Calculated properties

| Formula | Case | Functional | Remark | Result |
|---|---|---|---|---|
| amorphous Si3N4 with 4.3 NH2 and 4.3 NH per nm² | bis(ethylbenzene)molybdenum adsorbed on a full inhibitor layer of acetylacetone (enol) (bound by Hacac + NH2* → C5H7O2* + NH3; 3.4 per nm²), less one molecule per cell,, 1.16 nm² cell, gas at 10 Pa | transition-state theory on HSE06-D3(BJ)//r2SCAN+rVV10 | not checked against measurements; crowded by its periodic images; one patch of a glass that a learned potential made; the slab has a lower form; with estimated vibrations | log10 of the equilibrium fractional coverage by the intact molecule, ignoring reactions (250 °C) -6.9 |
| amorphous SiO2 with 4.1×10¹⁴ OH/cm² | tricarbonyl(trimethylenemethane)ruthenium adsorbed on a full inhibitor layer of pivalic acid (bound by tBuCOOH + OH* → C5H9O2* + H2O; 2.8 per nm²), less one molecule per cell,, cell footprint 1.45 nm², gas pressure set to 10 Pa | transition-state theory on r2SCAN+rVV10 | not checked against measurements; one patch of a glass that a learned potential made; the slab has a lower form; with estimated vibrations | log10 of the equilibrium fractional coverage by the intact molecule, ignoring reactions (250 °C) -7.6 |
| amorphous Ta2O5 with 4.7×10¹⁴ OH/cm² | HfCl4 adsorbed on a full inhibitor layer of bis(dimethylamino)dimethylsilane (bound by SiMe2(NMe2)2 + H* → SiC4H12N* + C2H7N; 3.1 per nm²), cell footprint 1.27 nm², gas pressure set to 10 Pa | transition-state theory on ωB97M-V//r2SCAN+rVV10 | not checked against measurements; one patch of a glass that a learned potential made; the slab has a lower form; with estimated vibrations | log10 of the equilibrium fractional coverage by the intact molecule, ignoring reactions (250 °C) -8.8 |
| bare ruthenium(0001) | (diethylamino)trimethylsilane adsorbed, cell footprint 1.01 nm², gas pressure set to 10 Pa | transition-state theory on optB88-vdW//r2SCAN+rVV10 | not checked against measurements | log10 of the equilibrium fractional coverage by the intact molecule, ignoring reactions (250 °C) -4.6 |
| bare tungsten(110) | MoOCl4 adsorbed on a full inhibitor layer of acetic acid (bound by AcOH → C2H3O2* + ½ H2; 7.4 per nm²), cell footprint 1.48 nm², gas pressure set to 10 Pa | transition-state theory on optB88-vdW//r2SCAN+rVV10 | not checked against measurements; each molecule is taken to wait as the bound ion; the adsorbed precursor is ionized, so this holds only at about one per cell; with estimated vibrations | log10 of the equilibrium fractional coverage by the intact molecule, ignoring reactions (400 °C) 0.0 |
| bare molybdenum(110) | Mo(CO)6 adsorbed on a full inhibitor layer of ethanethiol (bound by EtSH → C2H5S* + ½ H2; 5.9 per nm²), cell footprint 1.54 nm², gas pressure set to 10 Pa | transition-state theory on rev-vdW-DF2//r2SCAN+rVV10 | not checked against measurements; with estimated vibrations | log10 of the equilibrium fractional coverage by the intact molecule, ignoring reactions (250 °C) -9.7 |
| bare Cu(111) | HfCl4 adsorbed on a full inhibitor layer of pyrrole (bound by pyrrole → C4H4N* + ½ H2; 4.0 per nm²), less one molecule per cell,, 1.48 nm² cell, gas at 10 Pa | transition-state theory on rev-vdW-DF2//r2SCAN+rVV10 | not checked against measurements; the inhibitors move aside, over an unknown barrier; with estimated vibrations | log10 of the equilibrium fractional coverage by the intact molecule, ignoring reactions (250 °C) 0.0 |
| amorphous Al2O3 with 7.2×10¹⁴ OH/cm² | tricarbonyl(trimethylenemethane)ruthenium adsorbed on a full inhibitor layer of aniline (bound by aniline + OH* → C6H6N* + H2O; 4.5 per nm²), cell footprint 1.11 nm², gas pressure set to 10 Pa | transition-state theory on HSE06-D3(BJ)//r2SCAN+rVV10 | not checked against measurements; one patch of a glass that a learned potential made; the slab has a lower form; with estimated vibrations | log10 of the equilibrium fractional coverage by the intact molecule, ignoring reactions (250 °C) -9.6 |
| bare TiN(100) | MoO2Cl2 adsorbed on a full inhibitor layer of diethyl sulfide (bound by Et2S → C2H5S* + C2H5*; 2.2 per nm²), 1.78 nm² cell, gas at 10 Pa | transition-state theory on optB88-vdW//r2SCAN+rVV10 | not checked against measurements; with estimated vibrations | log10 of the equilibrium fractional coverage by the intact molecule, ignoring reactions (400 °C) 0.0 |
| amorphous HfO2 with 6.7 OH per nm² | tetrakis(dimethylamido)hafnium adsorbed on a full inhibitor layer of acetylacetone (enol) (bound by Hacac + OH* → C5H7O2* + H2O; 3.3 per nm²), 1.19 nm² cell, gas at 10 Pa | transition-state theory on rev-vdW-DF2//r2SCAN+rVV10 | not checked against measurements; one patch of a glass that a learned potential made; with estimated vibrations | log10 of the equilibrium fractional coverage by the intact molecule, ignoring reactions (250 °C) -10.0 |
| amorphous MoO3 surface bearing 4.1 OH groups per square nanometer, a model of the native oxide on Mo metal | tetrakis(tert-butoxo)hafnium adsorbed, cell footprint 1.46 nm², gas pressure set to 10 Pa | transition-state theory on ωB97M-V//r2SCAN+rVV10 | not checked against measurements; one patch of a glass that a learned potential made | log10 of the equilibrium fractional coverage by the intact molecule, ignoring reactions (250 °C) -7.0 |
| Si0.5Ge0.5(100)-(2×1), with one Cl on each dimer atom | BCl3 adsorbed, 1.22 nm² cell, gas at 10 Pa | transition-state theory on optB88-vdW//r2SCAN+rVV10 | not checked against measurements; one random arrangement of the alloy | log10 of the equilibrium fractional coverage by the intact molecule, ignoring reactions (250 °C) -8.7 |